Q: What does r2SCAN on r2SCAN+rVV10 geometries give for a free-standing rutile (P42/mnm) TiO$_{2}$(001) slab with 7 cation layers (clean surface) (remark: not checked against measurements)?
A: The specific surface energy (mean of both faces) is 1.68 J m⁻² and the size of the vacuum-level shift from one face to the other is 0.00 eV.

Q: What does LDA on r2SCAN+rVV10 geometries give for an m-ZrO$_{2}$ (001) slab in vacuum (P21/c, 6 cation layers) (HCl coverage of 1 per 27 Å² on each side) (remark: not checked against measurements)?
A: The specific surface energy (mean of both faces, relative to the crystal and free HCl at 0 K) is 0.45 J m⁻², the ΔE vs. bulk m-phase (P21/c) and free HCl at 0 K is 124.8 meV per cation and the adsorption energy per HCl relative to the bare film (negative if favorable) is -2.333 eV.

Q: What does HSE06 on r2SCAN+rVV10 geometries give for a free-standing fluorite (Fm-3m) CeO$_{2}$(100) slab with 6 cation layers (NH$_{3}$ coverage of 1 per 29 Å² on each side) (remark: not checked against measurements)?
A: The specific surface energy (mean of both faces, relative to the crystal and free NH3 at 0 K) is 1.17 J m⁻², the energy relative to the bulk cubic (fluorite, Fm-3m) phase and free NH3 at 0 K is 359.3 meV per cation and the adsorption energy per NH$_{3}$ relative to the bare film (negative if favorable) is -0.661 eV.

Task: estimate the r2SCAN+rVV10 result for an m-HfO$_{2}$ (100) slab in vacuum (P21/c, 6 cation layers) (NH groups replacing surface oxygen one for one, 1 per 27 Å² on each face) (remark: not checked against measurements).
Answer: specific surface energy (mean of both faces, relative to the crystal and free NH3 and H2O at 0 K) 2.86 J m⁻², energy above the monoclinic bulk (space group P21/c), with NH$_{3}$ and H$_{2}$O referenced to the free molecules at 0 K 808.4 meV per cation and substitution energy relative to the clean slab, per O replaced by NH, with NH$_{3}$ as reactant and H$_{2}$O as by-product (negative if exothermic) 1.112 eV

Task: estimate the one-shot HSE06 on r2SCAN+rVV10 orbitals and geometries result for a free-standing (001) slab of polar orthorhombic (Pca21) Hf$_{0.5}$Zr$_{0.5}$O$_{2}$ with 3 cation layers (polar axis: c, ordering: alternate Hf and Zr planes, adsorbates per 26 Å²: 1 OH⁻ on positive face, 1 H⁺ on negative face) (remark: not checked against measurements).
Answer: specific surface energy (mean of both faces, relative to the crystal and free H2O at 0 K) 1.21 J m⁻², ΔE vs. bulk m-phase (P21/c) and free H$_{2}$O at 0 K 731.0 meV per cation, energy of the uncleaved crystal above the bulk monoclinic phase (space group P21/c) 66.7 meV per cation and H$_{2}$O adsorption energy per pair of charges placed on the faces, relative to the clean slab (negative if exothermic) -3.140 eV

Task: estimate the RPBE//rev-vdW-DF2 result for the (02-21) surface of Ni2Al3 (P-3m1) (outer planes as cut: Al2/Al/Ni/Ni at depths of 0.0/0.1/0.8/0.9 Å, axes: 4.0 × 4.0 × 4.9 Å) (remark: not checked against measurements).
Answer: specific surface energy (at mid-range chemical potentials) 1.68 J m⁻²

Q: What does one-shot HSE06 on r2SCAN+rVV10 orbitals and geometries give for free-standing GeO$_{2}$(100) (α-PbO$_{2}$-type parent phase, Pbcn, No. 60, thickness of 6 cation layers) (indices in the a, b, c = 4.3, 5.3, 4.8 Å setting, adsorbate-free) (remark: not checked against measurements)?
A: The specific surface energy (mean of both faces) is 1.64 J m⁻², the excess energy over the rutile-type (P42/mnm) bulk crystal is 549.1 meV per cation and the E$_{rel}$ of the parent bulk (ref. bulk rutile, P42/mnm) is 115 meV per cation.

Task: estimate the PBEsol on r2SCAN+rVV10 geometries result for a freestanding Ga$_{2}$O$_{3}$ membrane with (001) faces and 6 cation layers, taken from the β polymorph (C2/m) (indexed with a = 12.2 Å, b = 3.0 Å, c = 5.8 Å, (2×1) slab, each surface with 5 adsorbed H$_{2}$O per 37 Å²) (remark: the same calculation in r2SCAN+rVV10 missed its lab check).
Answer: specific surface energy (mean of both faces, relative to the crystal and free H2O at 0 K) -1.22 J m⁻² and adsorption energy per H$_{2}$O relative to the bare film (negative if favorable) -1.227 eV

Q: What does r2SCAN on r2SCAN+rVV10 geometries give for a (10$\bar{1}$0) slab in vacuum with 8 cation layers cleaved from bulk wurtzite AlN (space group P6_3mc) (clean surface) (remark: not checked against measurements)?
A: The specific surface energy (mean of both faces) is 2.45 J m⁻², the excess energy over wurtzite bulk (P63mc) is 294.3 meV per cation and the size of the vacuum-level shift from one face to the other is 0.00 eV.

Task: estimate the LDA on r2SCAN+rVV10 geometries result for an unsupported 8-cation-layer slab model of the (0001) surface of α-Al$_{2}$O$_{3}$ (corundum, R$\bar{3}$c) (indices in the a, b, c = 4.8, 4.8, 13.0 Å setting, adsorbate-free) (remark: not checked against measurements).
Answer: specific surface energy (mean of both faces) 2.03 J m⁻², energy relative to the bulk α (corundum, R-3c) phase 308.8 meV per cation and size of the vacuum-level shift from one face to the other 0.00 eV

Q: What does PBEsol on r2SCAN+rVV10 geometries give for a (10$\bar{1}$0) slab in vacuum with 3 cation layers cleaved from bulk wurtzite ZnO (space group P6_3mc) (clean surface) (remark: not checked against measurements)?
A: The specific surface energy (mean of both faces) is 0.99 J m⁻², the excess energy over wurtzite bulk (P63mc) is 344.9 meV per cation and the size of the vacuum-level shift from one face to the other is 0.01 eV.

Task: estimate the rev-vdW-DF2 result for the (210) facet of IrAl (Pm$\bar{3}$m) (outer planes as cut: Ir/Al/Ir/Al at depths of 0.0/0.7/1.3/2.0 Å) (remark: not checked against measurements).
Answer: specific surface energy (at mid-range chemical potentials) 2.82 J m⁻², specific surface energy (Al-poor limit) 2.52 J m⁻² and specific surface energy (Al-rich limit) 3.11 J m⁻²

Q: What does r2SCAN+rVV10//rev-vdW-DF2 give for the (211) facet of nickel disilicide (Fm$\bar{3}$m) (remark: not checked against measurements)?
A: The specific surface energy is 1.66 J m⁻².

Task: estimate the r2SCAN+rVV10//rev-vdW-DF2 result for the (100) facet of CuAl (C2/m) (outer planes as cut: AlCu/Cu/Al/Al at depths of 0.0/1.1/1.2/1.5 Å, axes: 12.1 × 4.1 × 6.9 Å) (remark: not checked against measurements).
Answer: specific surface energy 2.24 J m⁻²

Q: What does RPBE//rev-vdW-DF2 give for the (111) facet of platinum silicide (Pnma) (outer planes as cut: Pt/Si/Si/Pt at depths of 0.0/0.1/0.2/0.3 Å, axes: 5.7 × 3.6 × 6.0 Å) (remark: not checked against measurements)?
A: The specific surface energy is 1.11 J m⁻².

Q: What does RPBE//rev-vdW-DF2 give for the (111) facet of hafnium monosilicide (Pnma) (outer planes as cut: Hf/Si/Hf/Hf at depths of 0.0/0.1/0.4/0.7 Å, axes: 6.9 × 3.8 × 5.2 Å) (remark: not checked against measurements)?
A: The specific surface energy (at mid-range chemical potentials) is 1.96 J m⁻².

Task: estimate the optB88-vdW//rev-vdW-DF2 result for the (111) facet of copper dialuminide (I4/mcm) (outer planes as cut: Cu2/Al/Al2/Al at depths of 0.0/0.2/0.8/1.4 Å, axes: 6.0 × 6.0 × 4.9 Å) (remark: not checked against measurements).
Answer: specific surface energy (at mid-range chemical potentials) 1.44 J m⁻²